Simulation summary

- amorphous ZnSnO3, reaction Zn-O + H2O → Zn-OH + H-O of one molecule with one Zn-O bond, at one 2 Å bond picked for a low transition state, with the attacked Zn bonded to 4 O, and the leaving O to 2 Zn and 1 Sn at angles of 97° and 125° to the bond, in the product: r2SCAN+rVV10 (remark: a learned potential made the glass; other bonds change too) Bader charge of the attacked Zn 1.31 e, Bader charge of the leaving O -1.33 e, Bader charge of the molecule's O -1.31 e, Bader charge of the transferred H 0.65 e
- a-InGaZnO4, reaction Zn-O + NH3 → Zn-NH2 + H-O of one molecule with one Zn-O bond, at one 1.95 Å bond picked for a low transition state and for a low product, with the attacked Zn bonded to 4 O, and the leaving O to 2 Zn, 1 Ga and 1 In at angles of 90°, 104° and 157° to the bond, at the transition state: r2SCAN+rVV10 (remark: a learned potential made the glass; other bonds change too; the attacked bond doesn't fully break; a higher saddle may lie on the way) Bader charge of the attacked Zn 1.32 e, Bader charge of the leaving O -1.29 e, Bader charge of the molecule's N -1.28 e, Bader charge of the transferred H 0.63 e